compound & space group & functional & result \\
\hline
Ti$_{5}$Si$_{2}$C$_{3}$ MAX phase & - & r²SCAN & unscreened plasma energy of free electrons 4.13 eV; least unscreened plasma energy over polarisations 2.79 eV; lowest plasmon 20.61 eV; sunlight absorbed by an opaque piece 47 %; daylight through a 10 nm film 24 %; width of hyperbolic range 0.00 eV \\
RhFeSr$_{2}$O$_{6}$ & No. 225 & r2SCAN+U & mean Bader charge (Sr) 1.64 e; mean Bader charge (Fe) 1.93 e; mean Bader charge (Rh) 1.82 e; mean Bader charge (O) -1.17 e \\